At the r2SCAN+rVV10 with HSE06 band edges level, a zinc interstitial defect in 2H-WSe2 (remark: further charges may be stable) shows a number of unpaired electrons per defect of charge +2 of 0.00, a number of unpaired electrons per defect of charge +1 of 1 and a number of unpaired electrons per defect of charge 0 of 0.00.
According to DFT-r2SCAN, the Ca3IrC3N3(10-10) surface [P6_3/m] (top layer N, then Ca) has a computed surface electronic gap of 0.83 eV.
According to r2SCAN with HSE06 band edges, carbon at the phosphorus position in BaSi2P2 [P4_2mc] has a (0/-1) acceptor level above the valence band of 0.21 eV and a (0/-1) acceptor level below the conduction band of 1.12 eV.
At the DFT-HSE06 level, hafnium at the silicon position paired with a silicon-on-nitrogen antisite in β-Si3N4 shows a metastable (+2/+1) double donor level above the valence band of 1.43 eV and a metastable (+2/+1) double donor level below the conduction band of 4.35 eV.
At the r2SCAN+rVV10 with HSE06 band edges level, a selenium-on-sulfur antisite in Sr4SeS3 [C2/m] (Wyckoff position 2d (0, 0.5, 0.5)) shows a number of unpaired electrons per defect of charge +1 of 1 and a number of unpaired electrons per defect of charge 0 of 0.00.
According to DFT-HSE06, the Li2Cs2GeO4(101) surface [P-1] (top layer Li, then 2 Cs, from the bulk band edges) has an EA of -0.84 eV.
According to r2SCAN with HSE06 band edges, lithium at the strontium position in MgSr2BaSi2O8 [P-3m1] (remark: further charges may be stable) has a spectral width of the emission at room temperature (e⁻ capture, initial q = 0) of 0.73 eV.
Experiment gives HfO2 (phase not stated) an electron affinity of 2.5 eV. At the DFT-HSE06 level, the (211) surface of cubic HfO2 [Fm-3m] (ending in O (out of HfO2) over HfO (out of HfO2) and HfO2, from the bulk band edges) shows an EA of 2.94 eV.
At the PBE0 level, gallium at the silicon position paired with magnesium at the silicon position in α-quartz SiO2 [P3_221] (remark: Ga_Si–Mg_Si(-3) may not be converged) shows a (-2/-3) triple acceptor level above the valence band of 5.36 eV.
According to r2SCAN with HSE06 band edges, Sr vacancy in SrSi7P10 [P1] (remark: further charges may be stable) has an emission FWHM at room temperature for hole capture in charge state -2 of 0.25 eV.
At the DFT-HSE06 level, Mg on Zr's site next to Sc on Zr's site in monoclinic ZrO2 [P21/c] shows a metastable (-1/-2) double acceptor level above the valence band of 1.89 eV, a metastable (-1/-2) double acceptor level below the conduction band of 3.32 eV, a metastable (-2/-3) triple acceptor level above the valence band of 1.37 eV and a metastable (-2/-3) triple acceptor level below the conduction band of 3.84 eV.
According to r2SCAN+rVV10 with HSE06 band edges, a vacant calcium site in MgCaSrSbAs [Cmc2_1] (remark: further charges may be stable) has a (+2/-1) transition level above the valence band of 0.12 eV, a (+2/-1) transition level below the conduction band of 1.44 eV, a (-1/-2) double acceptor level above the valence band of 0.21 eV and a (-1/-2) double acceptor level below the conduction band of 1.35 eV.
At the DFT-r2SCAN level, the VTi2C2(001) surface [C2/m] (top layer V, then TiC) shows a shift of the outer V atoms toward the vacuum, relative to the slab midplane of -0.09 Å.
At the DFT-r2SCAN level, the (010) surface of Ca4MgRh [C2/c] (ending in 2 Ca over Mg) shows an electron work function of 2.91 eV.
At the r2SCAN with HSE06 band edges level, fluorine at the oxygen position in BiYO3 [Pnma] (on the 8d position, fractional coordinates 0.18, 0.57, 0.66) shows a zero-phonon energy for hole capture at a centre of charge 0 of 2.82 eV, a reorganisation energy λ for hole capture by a centre of charge 0 of 1.46 eV, an average vibrational quantum for hole capture by a center of charge 0 of 36 meV, a HR factor S, lower limit (h⁺ capture, charge state 0) of 40.4, a classical activation barrier to radiationless hole capture at a centre of charge 0 of 0.32 eV and a vertical emission energy for radiative hole capture by the 0 state of 1.36 eV.
At the r2SCAN+U level, the V2NiO6(11-1) surface [C2/c] (top layer O, then V) shows a local magnetic moment of the topmost Ni atoms of 1.63 Bohr magnetons.
According to DFT-HSE06, hafnium at the indium position paired with magnesium at the zinc position in ZnGaInO4 [P2/m] (modeled as an ordered alloy) has a net spin magnetic moment ms at defect charge +1 of 0 Bohr magnetons.
According to r2SCAN with HSE06 band edges, oxygen at the phosphorus position in Al3GaP4 [P-43m] has a number of unpaired electrons per defect of charge +1 of 0.00, a number of unpaired electrons per defect of charge 0 of 1 and a number of unpaired electrons per defect of charge -1 of 0.00.
At the DFT-r2SCAN level, the AlFe3(111) surface [Fm-3m] (top layer half a layer of Fe, then Fe and Al) shows a shift of the outer Fe atoms toward the vacuum, relative to the slab midplane of -0.24 Å.
According to r2SCAN+rVV10, Al2Mg2Te5 [P-3m1] has an E_exf per unit area of 14.2 meV Å⁻², an energy of exfoliation of 24 meV atom⁻¹ and an IE (monolayer) of 4.66 eV.
According to r2SCAN with HSE06 band edges, Bi on Sr's site in Sr2Bi2O5 [P21/m] (site 2e at 0.11 0.25 0.15, in the growth that favours it most) (remark: further charges may be stable) has an E_form at the VBM (q = +3) of -1.23 eV, an E_form at the VBM (q = +2) of -1.46 eV and an E_form at the VBM (q = +1) of -1.48 eV.
According to DFT-r2SCAN, the Ti2CoS4(100) surface [C2/m] (top layer Co, then 2 S) has an electron work function of 3.35 eV.
According to r2SCAN+rVV10 with HSE06 band edges, a vacant rubidium site in Pd3Rb2Se4 [Fddd] (at the defect's most favorable μ limit) has an E_form at the VBM (q = 0) of 0.69 eV and an E_form at the VBM (q = -1) of 1.11 eV.
According to DFT-HSE06, Pt on C's site in C [Fd-3m] has a (+2/+1) double donor level above the valence band of 1.24 eV, a (+2/+1) double donor level below the conduction band of 4.07 eV, a (+1/0) donor level above the valence band of 2.47 eV, a (+1/0) donor level below the conduction band of 2.84 eV, a (0/-1) acceptor level above the valence band of 3.97 eV and a (0/-1) acceptor level below the conduction band of 1.33 eV.